amorphous In-Ga-Zn oxide (In:Ga:Zn = 2:3:1), O atom (neighbours Ga at 1.85 Å (which has 4 O), Ga at 2.01 Å (5 O), In at 2.15 Å (6 O); 2.48 Å from the defect) at an O vacancy holding one H (charge 0; as H on metal; the missing O was bonded to 1 In and 2 Ga; nearest metals In at 1.8 Å, Ga at 1.9 Å, Ga at 2.4 Å, Zn at 2.8 Å and In at 3.0 Å)
functional: r2SCAN
remark: not checked against measurements; a learned potential made the glass; this form is never the stable one in HSE06
oxygen-17 isotropic hyperfine coupling (HFC): -23.7 MHz
principal ¹⁷O hyperfine coupling constant of smallest magnitude: -15.4 MHz
intermediate-magnitude principal value of the ¹⁷O hyperfine tensor: -15.9 MHz
oxygen-17 principal hyperfine parameter A of largest magnitude: -39.9 MHz

amorphous InGaZnO4 of low density (5.53 g/cm³), O atom (neighbours Ga at 1.83 Å (which has 4 O), Zn at 2.00 Å (5 O), In at 2.12 Å (4 O); 2.41 Å from the defect) at an O vacancy holding one H (charge 0; as H on metal; the missing O was bonded to 1 In and 2 Ga; nearest metals Ga at 1.7 Å, In at 2.3 Å, Ga at 2.5 Å, Ga at 3.5 Å and Zn at 3.6 Å)
functional: HSE06 on r²SCAN geometries
remark: not checked against measurements; a learned potential made the glass; it may ionize in a larger cell; this form is never the stable one in HSE06
oxygen-17 isotropic hyperfine coupling (HFC): -52.9 MHz
principal ¹⁷O hyperfine coupling constant of smallest magnitude: -42.8 MHz
intermediate-magnitude principal value of the ¹⁷O hyperfine tensor: -43.0 MHz
oxygen-17 principal hyperfine parameter A of largest magnitude: -72.8 MHz

amorphous In-Ga-Zn-O (In:Ga:Zn = 1:4:1), O atom (neighbours Ga at 1.95 Å (which has 3 O), Ga at 1.96 Å (4 O), In at 2.20 Å (5 O), Zn at 2.20 Å (5 O); 2.54 Å from the defect) at an O vacancy (charge +1; the missing O was bonded to 1 In, 2 Ga and 1 Zn; nearest metals Ga at 1.7 Å, Zn at 2.0 Å, Ga at 2.3 Å, In at 2.4 Å and Ga at 3.5 Å)
functional: r2SCAN
remark: not checked against measurements; a learned potential made the glass; this form is never the stable one in HSE06
oxygen-17 isotropic hyperfine coupling (HFC): -55.0 MHz
principal ¹⁷O hyperfine coupling constant of smallest magnitude: -43.5 MHz
intermediate-magnitude principal value of the ¹⁷O hyperfine tensor: -43.6 MHz
oxygen-17 principal hyperfine parameter A of largest magnitude: -77.8 MHz

Ga-Zn-O in the amorphous phase (Ga:Zn at. ratio 5:1), O atom (neighbours Ga at 1.84 Å (which has 4 O), Ga at 1.91 Å (4 O), Zn at 2.15 Å (4 O); 1.6 Å from the defect) at an O vacancy (charge +1; the missing O was bonded to 3 Ga; nearest metals Ga at 1.6 Å, Ga at 2.0 Å, Ga at 2.1 Å, Zn at 3.1 Å and Ga at 3.1 Å)
functional: HSE06 on r²SCAN geometries
remark: not checked against measurements; a learned potential made the glass; this form is never the stable one in HSE06
oxygen-17 isotropic hyperfine coupling (HFC): -52.2 MHz
principal ¹⁷O hyperfine coupling constant of smallest magnitude: -42.5 MHz
intermediate-magnitude principal value of the ¹⁷O hyperfine tensor: -42.9 MHz
oxygen-17 principal hyperfine parameter A of largest magnitude: -71.2 MHz